We ran PBE0-D3(BJ)/SMD//B3LYP-D4 with no outer waters on the aqueous conversion of [Ce(P2O7)(H2O)6]⁻ (square antiprismatic, doublet, ligand bound by 2 phosphoryl O) to [Ce(P2O7)(H2O)5]⁻ (dodecahedral, doublet, ligand bound by 3 phosphoryl O) (balanced by liquid water; ligand, in any protonation state: pyrophosphate) (remark: not checked against measurements) and found that its standard Gibbs energy change at 25 °C is 12.5 kJ/mol.

We ran PBE0-D3(BJ)/SMD//B3LYP-D4 with no outer waters on the aqueous conversion of [Hf(C6H4O2)2(OH)(H2O)2]⁻ (pentagonal bipyramidal, singlet, ligand bound by 4 phenolic O) to [Hf(C6H4O2)(C6H5O2)(OH)2(H2O)]⁻ (octahedral, singlet, ligand bound by 3 phenolic O, protonated at phenolic O) (balanced by liquid water; ligand, in any protonation state: catecholate) (remark: not checked against measurements) and found that its standard Gibbs energy change at 25 °C is 5.0 kJ/mol.